Computed values

Q: What does DFT (LDA) give for Ba3Hf2Se7 (space group I4/mmm) (remark: doubtful: it includes the strain energy of another functional's geometry)?
A: The E_form is -1.8 eV per atom.